Simulation summary

With r²SCAN+rVV10, we obtain for K2CaZn2Se4 (space group C2/m) a ΔE(VB1–VB2) of 0.05 eV.
Calculations on V2O3(SeO4)2 (space group C2/c) with r2SCAN meta-GGA yield a ΔE(VB1–VB2) of 0.00 eV.
Calculations on indium dibromide (space group Pnna) with r²SCAN+rVV10 yield a ΔE(VB1–VB2) of 0.00 eV.
Calculations on BaY6Si3B6O24F2 (space group P3m1) with r2SCAN meta-GGA yield a ΔE(VB1–VB2) of 0.00 eV.
With r2SCAN meta-GGA, we obtain for NaAgBe2F6 (space group C2/c) a ΔE(VB1–VB2) of 0.00 eV.
With r²SCAN+rVV10, we obtain for Cs2Rb3TlBr6 (space group C2/m) a ΔE(VB1–VB2) of 0.46 eV.
Calculations on C7H4N3OTl (space group P21/c) with r²SCAN+rVV10 yield a ΔE(VB1–VB2) of 0.00 eV.
Calculations on KSb2O4(PO4) (space group C2/c) with r2SCAN meta-GGA yield a ΔE(VB1–VB2) of 0.00 eV.
Calculations on LiAcNH (space group P4/nmm) with r2SCAN meta-GGA yield a ΔE(VB1–VB2) of 0.00 eV.
With r2SCAN meta-GGA, we obtain for Y2Se2S (space group Cmcm) a ΔE(VB1–VB2) of 0.41 eV.
With r2SCAN meta-GGA, we obtain for Na6Be8O11 (space group P-1) a ΔE(VB1–VB2) of 0.02 eV.
With r2SCAN meta-GGA, we obtain for LiInSe2 (space group R-3m) a ΔE(VB1–VB2) of 0.00 eV.
With r2SCAN meta-GGA, we obtain for Sr2TeF2 (space group I4/mmm) a ΔE(VB1–VB2) of 1.20 eV.
Calculations on Li6CrF12 (space group R-3) with r2SCAN meta-GGA yield a ΔE(VB1–VB2) of 0.00 eV.
Calculations on C20H32Cl9In3P4 (space group P1) with r²SCAN+rVV10 yield a ΔE(VB1–VB2) of 0.05 eV.
Calculations on YRhZn4 (space group F-43m) with r2SCAN meta-GGA yield a ΔE(VB1–VB2) of 1.56 eV.